Within DFT-PBEsol, Zr$_{3}$Ti$_{3}$Sn$_{2}$ (P$\bar{6}$m2) (superlattice period 1 + 1) is found to have a N(E) within ~0.4 eV of E$_{F}$ of 1.132 states/eV per atom.
Within mBEEF, 1T-MnSe$_{2}$ is found to have a N(E) within ~0.4 eV of E$_{F}$ of 0.258 states/eV per atom, a spin polarization near the Fermi level of 79.08 % and a max. atomic spin moment m$_{s}$ of 3.474 μ_B. In the lab, MnSe2 (pyrite, Pa-3) shows an ordered moment of 5 μB (for Mn).
Within DFT-PBEsol, Fe2Co4AlGa (P4/mmm) (1 + 1 superlattice) is found to have a N(E) within ~0.4 eV of E$_{F}$ of 0.499 states/eV per atom, a spin polarization near the Fermi level of -13.69 % and a max. atomic spin moment m$_{s}$ of 2.728 μ_B.
Within DFT-r2SCAN, TiNbC (P3m1) (superlattice period 3 + 3) is found to have a N(E) within ~0.4 eV of E$_{F}$ of 0.688 states/eV per atom.
Within HSE03, Mo2RhCu5 (Amm2) is found to have a N(E) within ~0.4 eV of E$_{F}$ of 0.586 states/eV per atom.
Within TPSS, Ti$_{3}$Ni (Pm$\bar{3}$n) is found to have a N(E) within ~0.4 eV of E$_{F}$ of 1.331 states/eV per atom.
Within r²SCAN+SOC, Ta4Nb2Mo3W3 (R-3m) (1 + 1 superlattice) is found to have a N(E) within ~0.4 eV of E$_{F}$ of 0.668 states/eV per atom.
Within DFT-HSE06, HfTiV$_{6}$ (P2$_{1}$/m) (superlattice period 2 + 2) is found to have a N(E) within ~0.4 eV of E$_{F}$ of 0.992 states/eV per atom.
Within DFT-r2SCAN, Co$_{2}$V$_{2}$Se$_{3}$S$_{3}$ (Pm) (superlattice period 1 + 1) is found to have a N(E) within ~0.4 eV of E$_{F}$ of 0.522 states/eV per atom.
Pt$_{2}$InGaSi$_{2}$ (P$\bar{4}$m2) (superlattice period 1 + 1) was studied in DFT (LDA), where its N(E) within ~0.4 eV of E$_{F}$ equals 0.330 states/eV per atom.
Within DFT-PBEsol, Nb$_{5}$Cu (Cmmm) is found to have a N(E) within ~0.4 eV of E$_{F}$ of 0.999 states/eV per atom.
AmOBr (P4/nmm) was studied in DFT-r2SCAN (remark: doubtful), where its N(E) within ~0.4 eV of E$_{F}$ equals 0.782 states/eV per atom and its spin polarization near the Fermi level equals 100 %.
Within DFT-r2SCAN, MoWN2 (P-6m2) (2 + 2 superlattice) is found to have a N(E) within ~0.4 eV of E$_{F}$ of 0.530 states/eV per atom.
Ti$_{2}$Pd$_{3}$Pt$_{3}$ (R$\bar{3}$m) (superlattice period 1 + 1) was studied in DFT-r2SCAN (remark: doubtful: the average over energy may be far from the value at the Fermi level itself, and can even change the other way), where its N(E) within ~0.4 eV of E$_{F}$ equals 0.626 states/eV per atom.
SrCaAu$_{2}$Bi$_{2}$ (P3m1) (superlattice period 1 + 1) was studied in WC, where its N(E) within ~0.4 eV of E$_{F}$ equals 0.144 states/eV per atom.
Within DFT-PBEsol, Ta$_{2}$NiRh (P2/m) (superlattice period 4 + 4) is found to have a N(E) within ~0.4 eV of E$_{F}$ of 0.952 states/eV per atom.